Simulation summary

With PBEsol, we obtain for Si substituting for Ga in Cu2GaAlO4 (P-3m1) (1 in 4) a substitution energy of -0.48 eV.
Calculations on selenium-site chlorine (site 1 of 3) in ordered GaSe<sub>0.375</sub>S<sub>0.625</sub> (P1) (1 in 6) with HSE06+D3(BJ) yield a substitution energy of 0.90 eV.
Calculations on strontium-site yttrium (site 3 of 3) in strontium scandium oxide Sr<sub>3</sub>Sc<sub>4</sub>O<sub>9</sub> (R3) (1 in 6) with HSE06 (remark: doubtful: it includes the strain energy of another functional's geometry) yield a substitution energy of 0.08 eV.
With vdW-DF2, we obtain for indium-site zinc (site 2 of 4) in ordered BaIn<sub>2.5</sub>Ga<sub>1.5</sub> (C222) (1 in 15) (remark: doubtful: it includes the strain energy of another functional's geometry) a substitution energy of -0.07 eV.
With vdW-DF3-opt2, we obtain for magnesium-site gold in Mg-Ag-Cu compound Mg<sub>2</sub>Ag<sub>5</sub>Cu (Pbam) (1 in 8) (remark: doubtful: it includes the strain energy of another functional's geometry) a substitution energy of 0.42 eV.
With PET-OMat-S (machine-learned potential), we obtain for titanium-site tantalum in D019 Ti<sub>3</sub>In (1 in 18) a substitution energy of 0.35 eV.
Calculations on Cs substituting for Ba in cubic perovskite BaMoO3 (Pm-3m) (1 in 8) with r2SCAN-L (remark: doubtful: it includes the strain energy of another functional's geometry) yield a substitution energy of 2.81 eV.
With PET-MAD-S 1.6 (machine-learned potential), we obtain for phosphorus-site carbon (site 1 of 2) in Ga<sub>6</sub>P<sub>5</sub>As (P31m) (1 in 15) a substitution energy of 2.51 eV.